{"formula": "Te2SO7(010) (Pmn2_1)/CaMg2Sb2(10-11) (P-3m1) interface", "xc": "r2SCAN+rVV10", "separation work [J m-2]": 0.295, "shortest interatomic distance across the interface [Å]": 2.05, "interface dipole potential step ΔV [eV]": 0.660}
{"formula": "Si-terminated X1 oxyorthosilicate-structured La2SiO5(010)/Ru(0001) interface", "xc": "r2SCAN+rVV10", "remark": "this method failed a lab check: a work of adhesion's change between two substrates", "ideal work of separation (W_sep) [J m-2]": 1.18, "W_ad (capped at 2γ_metal) [J m-2]": 1.18, "contact angle (CA) [°]": 129}
{"formula": "C2221 Y3TaO7(100) on Pm-3m CsBr(110)", "xc": "r2SCAN+rVV10", "separation work [J m-2]": 0.713, "shortest interatomic distance across the interface [Å]": 2.71, "interface dipole potential step ΔV [eV]": -0.208}
{"formula": "I4/mcm Mo2B(001) on Pm-3m NiAl(110)", "xc": "r2SCAN+rVV10", "separation work [J m-2]": 4.14, "shortest interatomic distance across the interface [Å]": 2.49, "Φ(Mo2B) − Φ(NiAl) [eV]": 0.0252}
{"formula": "Mo3Al2C(100) (P4_132)/Cu(111) (Fm-3m) interface, lattice match 3", "xc": "r2SCAN+rVV10", "separation work [J m-2]": 3.19, "shortest interatomic distance across the interface [Å]": 2.02, "Φ(Mo3Al2C) − Φ(Cu) [eV]": -0.761}
{"formula": "Pnnm RuP2(010) on R-3c Ga2O3(0001)", "xc": "r2SCAN+rVV10", "separation work [J m-2]": 0.674, "shortest interatomic distance across the interface [Å]": 2.41, "interface dipole potential step ΔV [eV]": -0.761}
{"formula": "Al2O3(01−12) (corundum type)/Ni(001) interface", "xc": "r2SCAN+rVV10", "remark": "this method failed a lab check: a work of adhesion's change between two substrates", "ideal work of separation (W_sep) [J m-2]": 1.61, "W_ad (capped at 2γ_metal) [J m-2]": 1.61, "contact angle (CA) [°]": 117, "measured": "Ni on Al2O3: work of adhesion = 0.645 J/m² (solid metal)"}
{"formula": "Cr3Si(111) (Pm-3n)/Nb4AlC3(0001) (P6_3/mmc) interface", "xc": "r2SCAN+rVV10", "separation work [J m-2]": 5.05, "shortest interatomic distance across the interface [Å]": 2.62, "Φ(Cr3Si) − Φ(Nb4AlC3) [eV]": -0.423}
{"formula": "LiH(100) (Fm-3m)/Cu2ZnSnS4(001) (I-4) interface, lattice match 2", "xc": "r2SCAN+rVV10", "separation work [J m-2]": 0.681, "shortest interatomic distance across the interface [Å]": 1.67, "interface dipole potential step ΔV [eV]": -1.33}
{"formula": "PdHg(101) (P4/mmm)/Mg(10-11) (P6_3/mmc) interface", "xc": "r2SCAN+rVV10", "separation work [J m-2]": 2.16, "shortest interatomic distance across the interface [Å]": 2.53, "Φ(PdHg) − Φ(Mg) [eV]": 0.996}
{"formula": "BeO2H2(011) (P2_12_12_1)/Sr3P2O8(0001) (R-3m) interface", "xc": "r2SCAN+rVV10", "separation work [J m-2]": 0.523, "shortest interatomic distance across the interface [Å]": 1.71, "interface dipole potential step ΔV [eV]": 0.846}
{"formula": "Sb2Te3(0001) (R-3m)/Rb2HgO2(110) (I4/mmm) interface", "xc": "r2SCAN+rVV10", "separation work [J m-2]": 0.286, "shortest interatomic distance across the interface [Å]": 3.36, "interface dipole potential step ΔV [eV]": 0.703}